crystal & system & theory & remark & thermodynamic energy threshold E_thr at 0 K [eV] \\
\hline
electron-impact dissociative attachment of InCl2(OSiH3) gas forming InCl(OSiH3) and Cl⁻ & - & r2SCAN-D4//ωB97X-D3(BJ) & not checked against measurements & 0.03 \\
gas-phase dissociative electron attachment e⁻ + VO(OiPr) → VO + OiPr⁻ & - & r2SCAN-D4//ωB97X-D3(BJ) & not checked against measurements & 2.11 \\
the gas-phase dissociative electron attachment e⁻ + SnCl(NH2)3 → Sn(NH2)3 + Cl⁻ & - & r2SCAN-D4//ωB97X-D3(BJ) & not checked against measurements & 0.21 \\
gas-phase dissociative ionization e⁻ + SbH(NHMe)2 → SbH(NHMe)⁺ + NHMe + 2 e⁻ & - & r2SCAN-D4//ωB97X-D3(BJ) & not checked against measurements & 9.18 \\
electron-impact dissociative attachment of ReO2Cl2 gas forming ReO2Cl and Cl⁻ & - & B2GP-PLYP-D3(BJ)//ωB97X-D3(BJ) & not checked against measurements & -0.28 \\
gas-phase dissociative electron attachment e⁻ + Hnacnac → CH3NC(CH3)CHC(CH3)NH + CH3⁻ & parent molecule: N,N'-dimethyl-2,4-pentanediimine (enamine) & B2GP-PLYP-D3(BJ)//ωB97X-D3(BJ) & not checked against measurements; spin-contaminated & 3.24 \\
V⁺ + I + 2e⁻ channel of gas-phase VI electron ionization & - & r2SCAN-D4//ωB97X-D3(BJ) & not checked against measurements; includes a large, rough spin-orbit shift & 9.99 \\
gas-phase dissociative ionization e⁻ + Si(OMe)2(OiPr) → Si(OMe)(OiPr) + OCH3⁺ (rearranged) + 2 e⁻ & - & PBE0-D3(BJ)//ωB97X-D3(BJ) & not checked against measurements & 10.13 \\
the gas-phase dissociative ionization e⁻ + Al(GeH3)Cl2 → Al(GeH3)Cl + Cl⁺ + 2 e⁻ & - & PBE0-D3(BJ)//ωB97X-D3(BJ) & not checked against measurements & 17.82 \\
dissociative electron ionisation of an isolated NbI2 molecule giving neutral NbI, I⁺ and 2 outgoing electrons & - & PBE0-D3(BJ)//ωB97X-D3(BJ) & not checked against measurements; includes a large, rough spin-orbit shift & 13.84 \\
gas-phase dissociative electron attachment e⁻ + AsHMe2 → AsMe2⁻ + H & - & CCSD(T)//ωB97X-D3(BJ) & not checked against measurements & 2.36 \\
the gas-phase dissociative electron attachment e⁻ + HCOOMe → CH3OCO + H⁻ & parent molecule: methyl formate & ωB97M-V//ωB97X-D3(BJ) & not checked against measurements & 3.46 \\
the gas-phase dissociative ionization e⁻ + SiCpH → SiH + Cp⁺ + 2 e⁻ & - & PBE0-D3(BJ)//ωB97X-D3(BJ) & not checked against measurements & 11.37 \\
the gas-phase ion-pair formation e⁻ + InMe(iPr) → In(iPr)⁺ + CH3⁻ + e⁻ & - & PBE0-D3(BJ)//ωB97X-D3(BJ) & not checked against measurements & 7.75 \\
gas-phase ion-pair formation e⁻ + n-C4H10 → C2H5⁺ + C2H5⁻ + e⁻ & parent molecule: butane & r2SCAN-D4//ωB97X-D3(BJ) & not checked against measurements & 12.01 \\
dissociative electron attachment to gas-phase LaOCl yielding LaO⁻ + Cl & - & CCSD(T)//ωB97X-D3(BJ) & not checked against measurements & 3.77 \\
dissociative electron ionization of gaseous Si(CF3)2 to CF3, rearranged Si(CF3)⁺ and 2e⁻ & - & ωB97M-V//ωB97X-D3(BJ) & not checked against measurements & 9.46 \\
electron-induced fragmentation of a free CHF2OCH3 molecule into CHF2 + OCH3⁺ + 2e⁻ with the ion in a rearranged structure & parent molecule: difluoromethyl methyl ether & r2SCAN-D4//ωB97X-D3(BJ) & - & 11.39 \\
PF3⁺ + W + 2e⁻ fragmentation channel of gas-phase W(PF3) under electron ionization & - & B2GP-PLYP-D3(BJ)//ωB97X-D3(BJ) & not checked against measurements; includes a large, rough spin-orbit shift; a ground state's spin is unsure & 12.41 \\
the gas-phase dissociative ionization e⁻ + Ir(PF3)3 → Ir(PF3)2⁺ + PF3 + 2 e⁻ & - & B2GP-PLYP-D3(BJ)//ωB97X-D3(BJ) & not checked against measurements & 9.54 \\
gas-phase dissociative ionization e⁻ + CH2(SiMe3)2 → (CH3)2SiCH2Si(CH3)3⁺ (rearranged) + CH3 + 2 e⁻ & parent molecule: bis(trimethylsilyl)methane & PBE0-D3(BJ)//ωB97X-D3(BJ) & not checked against measurements & 9.42 \\
gas-phase dissociative electron attachment e⁻ + GaCl2(OPh) → GaCl2 + OPh⁻ & - & r2SCAN-D4//ωB97X-D3(BJ) & not checked against measurements & 0.55 \\
ionizing electron collision with gas-phase CHF=CH that yields the C2H2 cation, a neutral F atom and 2 free electrons & parent molecule: 2-fluorovinyl radical & CCSD(T)//ωB97X-D3(BJ) & not checked against measurements & 13.21 \\
gas-phase reaction e + ZrCl(NH2)2 → NH2⁺ + ZrCl(NH2) + 2e & - & B2GP-PLYP-D3(BJ)//ωB97X-D3(BJ) & not checked against measurements; a ground state's spin is unsure & 15.67 \\
dissociative electron attachment to gas-phase AlHI yielding AlI⁻ + H & - & CCSD(T)//ωB97X-D3(BJ) & not checked against measurements & 1.06 \\
gas-phase dissociative electron attachment e⁻ + Me2O → OCH3⁻ + CH3 & parent molecule: dimethyl ether & CCSD(T)//ωB97X-D3(BJ) & not checked against measurements & 1.98 \\
gas-phase dissociative ionization e⁻ + SiH2(OMe) → SiH(OMe) + H⁺ + 2 e⁻ & - & PBE0-D3(BJ)//ωB97X-D3(BJ) & not checked against measurements & 16.02 \\
gas-phase dissociative electron attachment e⁻ + ZrPhCl3 → ZrPhCl2⁻ + Cl & - & PBE0-D3(BJ)//ωB97X-D3(BJ) & not checked against measurements; a ground state's spin is unsure & 3.71 \\
electron-induced dipolar dissociation (DD) of an isolated ScI molecule into Sc⁺ and I⁻ & - & ωB97M-V//ωB97X-D3(BJ) & not checked against measurements; a ground state's spin is unsure & 6.43 \\
gas-phase dissociative electron attachment e⁻ + Mo(NtBu)H → MoH⁻ + NtBu & - & B2GP-PLYP-D3(BJ)//ωB97X-D3(BJ) & not checked against measurements; a ground state's spin is unsure; spin-contaminated & 3.91 \\
gas-phase dissociative ionization e⁻ + GaEt → Ga + C2H5⁺ + 2 e⁻ & - & PBE0-D3(BJ)//ωB97X-D3(BJ) & not checked against measurements & 10.49 \\
the gas-phase dissociative ionization e⁻ + IrOF3 → IrF3 + O⁺ + 2 e⁻ & - & r2SCAN-D4//ωB97X-D3(BJ) & not checked against measurements & 18.11 \\